Simulation summary

[rev-vdW-DF2] Ni(CH2CHCH2)2* dissociation to Ni(CH2CHCH2)(CH2CHCH)* + H* on the (100) face of Ni-terminated δ-Ni2Si, axes chosen so that b < a < c, carrying 4.8 I per nm², simulation cell of 1.05 nm² in the surface plane (remark: this method missed its lab check on clean surfaces' barriers; close to its periodic image, so may depend on the cell's size): Ea from the adsorbed reactant = 0.92 eV
[rev-vdW-DF2] reaction Ir(Me-amd)(CO)2* → Ir(Me-amd)(CO)* + CO* on Ir(111) precovered with 15.5 Zn per nm², 1.61 nm² cell, Me-amd: N,N'-dimethylacetamidinate (remark: this method missed its lab check on clean surfaces' barriers): Ea from the adsorbed reactant = 1.16 eV, transition-state energy referenced to the vapour-phase reactant = -0.14 eV, difference in gas-referenced transition-state energy between the covered and clean surfaces (covered − clean) = 3.18 eV